At the the study of adsorption in HSE06 (starting from r2SCAN's structures) level, the (10-10) surface of Ta4AlC3 (space group P63/mmc) shows an adsorption energy of O by HSE06 of -1.936 eV.

At the r2SCAN+rVV10 level, Cs3Te22 (space group I4/m, #87) shows a magnetic moment of 0.00 μB per atom.